RPBE//rev-vdW-DF2 predicts that *AlClI → *AlI + *Cl on the Al/Rh-terminated RhAl(110) facet (remark: a pose with a barely broken bond is lower; a lower path, on which other bonds change too, may exist) has an activation energy (E_a) relative to the adsorbed reactant state of 0.58 eV.